| compound | symmetry | theory | result |
|---|---|---|---|
| Zn2BrCl3 | #25 | r2SCAN+rVV10 | electrons per atom (filled shells, Zn 3d) 10; band centre from the valence band top (filled shells, Zn 3d) -5.79 eV; electrons per atom (filled shells, Br 4p) 5.6; band centre from the valence band top (filled shells, Br 4p) -1.81 eV; electrons per atom (filled shells, Cl 3p) 5.6; band centre from the valence band top (filled shells, Cl 3p) -2.46 eV |
| Au2GaBi2 intermetallic | #12 | DFT (r2SCAN) | electrons per atom (filled shells, Bi 6s) 1.9; band centre from the Fermi level (filled shells, Bi 6s) -10.92 eV; electrons per atom (filled shells, Bi 6p) 3.1; band centre from the Fermi level (filled shells, Bi 6p) -3.05 eV |